Crystal & Space group & Functional & Remark & ΔH$_{mix}$ relative to Pb$_{2}$Sn$_{2}$S$_{3}$Se (Cm) and Pb$_{2}$Sn$_{2}$Te$_{3}$Se (Cm) [meV atom⁻¹] \\
\hline
Pb$_{2}$Sn$_{2}$TeS$_{2}$Se & Cm & r2SCANh & doubtful: it includes the strain energy of another functional's geometry & 14.00 \\